DFT results

With hybrid DFT (HSE06), we obtain for an In atom (bonded to 6 O at 2.12 to 2.25 Å; 4.1 Å from the defect's centre; 4.1 Å into the amorphous InGaZn4O7 from the interface) at a Zn vacancy with added H (charge -1; 1.4 Å into the amorphous InGaZn4O7 from the interface) in a stack of amorphous HfO2/amorphous InGaZn4O7 heterostructure (remark: one small model of the interface; includes a wider rearrangement of the stack; the passivant doesn't stay bonded at the defect) a ground-state IAO charge of In of 1.08 e.

Calculations on an In atom (bonded to 4 O at 2.07 to 2.25 Å; 2.3 Å from the defect's centre; 5.9 Å into the amorphous InGaZnO4 from the other interface) at an O vacancy (charge +2; 6.4 Å into the amorphous InGaZnO4 from the interface) in a stack of amorphous Al2O3 on amorphous InGaZnO4 with hybrid DFT (HSE06) (remark: one small model of the interface; includes a wider rearrangement of the stack; atoms move off their sites; the defect has rebonded away from its first site) yield a ground-state IAO charge of In of 1.10 e.

With hybrid DFT (HSE06), we obtain for an In atom (bonded to 5 O at 2.03 to 2.15 Å; 2.8 Å from the defect's centre; 4.7 Å into the amorphous InGaZnO4 from the interface) at interstitial H (charge +1; 5.8 Å into the amorphous InGaZnO4 from the interface) in a stack of amorphous HfO2/amorphous InGaZnO4 heterostructure (remark: one small model of the interface) a ground-state IAO charge of In of 1.25 e.